First-principles data

CuGaBr4 (I-4) by PET-OMAD-S+D3(BJ) (machine-learned potential) (remark: without LO-TO splitting) => top zone-centre optical mode 260 cm^-1
HfSn$_{3}$SSe$_{7}$ (P3m1), under biaxial strain of -1.2% in the (0001) plane by r²SCAN+D3(BJ) (remark: without LO-TO splitting) => top zone-centre optical mode 328 cm^-1
HfTiGe$_{2}$O$_{8}$ (I$\bar{4}$), P = 8 GPa by DFT-r2SCAN (remark: without LO-TO splitting) => top zone-centre optical mode 835 cm^-1
KIrTe2 (P-3m1) by SG4 (remark: without LO-TO splitting) => top zone-centre optical mode 188 cm^-1
RbSbO$_{2}$ (C2/c) by PET-OMAD-S (machine-learned potential) (remark: without LO-TO splitting) => top zone-centre optical mode 584 cm^-1
quaternary Heusler MnCoNiSn by DFT-r2SCAN (remark: without LO-TO splitting) => top zone-centre optical mode 236 cm^-1
SbTe$_{5}$ (P2/m), +3% (001) biaxial strain, out-of-plane dimension fixed by DFT-HSE06 (remark: without LO-TO splitting) => top zone-centre optical mode 158 cm^-1
HfZr$_{2}$Pt$_{3}$Sn$_{3}$ (Amm2) by DFT-r2SCAN (remark: without LO-TO splitting) => top zone-centre optical mode 202 cm^-1
BaBi$_{2}$S$_{4}$ (R$\bar{3}$m) by rVV10 (remark: without LO-TO splitting) => top zone-centre optical mode 252 cm^-1
CrB-type scandium monosilicide, P = 2.5 GPa by PET-OMat-S (machine-learned potential) (remark: without LO-TO splitting) => top zone-centre optical mode 395 cm^-1
Ca$_{2}$OS (R$\bar{3}$m) by optB88-vdW (remark: without LO-TO splitting) => top zone-centre optical mode 353 cm^-1
Hg$_{3}$PtSn$_{8}$ (Pm$\bar{3}$m) by DFT-HSE06 (remark: without LO-TO splitting) => top zone-centre optical mode 130 cm^-1
Ga$_{5}$PBi$_{3}$Sb (R3m) by DFT-r2SCAN (remark: without LO-TO splitting) => top zone-centre optical mode 327 cm^-1
RbO2Cl (Cmcm), +1% biaxial strain in the (001) plane, other dimensions held by r²SCAN+D4 (remark: without LO-TO splitting) => top zone-centre optical mode 829 cm^-1
ZrCo$_{2}$P$_{2}$ (P$\bar{3}$m1), +3% uniaxial deformation along [11$\bar{2}$0], cell otherwise fixed by DFT-r2SCAN (remark: without LO-TO splitting) => top zone-centre optical mode 390 cm^-1
Tl$_{2}$Ga$_{2}$AlN$_{5}$ (R3m) by DFT-r2SCAN (remark: without LO-TO splitting) => top zone-centre optical mode 753 cm^-1